{"compound": "Mn4Pd5Ag", "space_group": "P4/mmm, no. 123", "method": "r2SCAN", "remark": "not the ground state", "formation energy [eV atom⁻¹]": -0.42}
{"compound": "ordered Sr0.5Ca0.5ZrN2", "space_group": "Imma, no. 74", "method": "optB86b-vdW", "remark": "doubtful: it includes the strain energy of another functional's geometry", "formation energy [eV atom⁻¹]": -1.43}
{"compound": "LiTlHgTe2", "space_group": "C2/m, no. 12", "method": "PBEsol", "formation energy [eV atom⁻¹]": -0.41}
{"compound": "Ag2InBS4", "space_group": "I-4", "method": "PBEsol", "formation energy [eV atom⁻¹]": -0.37}
{"compound": "MgLa2Y", "space_group": "I-4m2, no. 119", "method": "PBEsol", "formation energy [eV atom⁻¹]": 0.01}
{"compound": "ordered Mg0.2Cd0.8S", "space_group": "I-4m2, no. 119", "method": "HSE06", "formation energy [eV atom⁻¹]": -0.94}
{"compound": "Ti2SbTe2", "space_group": "R-3m, no. 166", "method": "mBEEF", "remark": "doubtful: it includes the strain energy of another functional's geometry", "formation energy [eV atom⁻¹]": -0.60}
{"compound": "La3Pd", "space_group": "Cmcm", "method": "OFR2", "remark": "doubtful: it includes the strain energy of another functional's geometry", "formation energy [eV atom⁻¹]": -0.40}